Computed values

Crystal & Symmetry & System & Theory & Result \\
\hline
Fr2SnI4 & I4/mmm & (100) surface, 9.2 Å film & DFT-HSE06 & nearest-neighbor distance averaged over all atoms 3.342 Å; z$_{max}$ − z$_{min}$ of the slab's atomic positions 6.389 Å; shortest nearest-neighbor distance 3.008 Å \\
trigonal Co-Ni compound Co$_2$Ni$_7$(11$\bar{2}$0) surface & P$\bar{3}$1m, No. 162 & 4.2 Å slab & DFT-r2SCAN & nearest-neighbor distance averaged over all atoms 2.368 Å; z$_{max}$ − z$_{min}$ of the slab's atomic positions 3.291 Å; shortest nearest-neighbor distance 2.328 Å \\
MgYPdAu & - & (110) film, about 12 Å thick, with Ag for the outermost Au & DFT-PBEsol & nearest-neighbor distance averaged over all atoms 2.822 Å; thickness between the outermost atoms 9.785 Å; substituent–host NN distance in the slab 2.871 Å \\
tetragonal silver mercury iodide Ag$_2$HgI$_4$(101) surface & I$\bar{4}$2m, No. 121 & 17.0 Å slab & DFT-HSE06 & nearest-neighbor distance averaged over all atoms 2.805 Å; z$_{max}$ − z$_{min}$ of the slab's atomic positions 16.38 Å; shortest nearest-neighbor distance 2.755 Å \\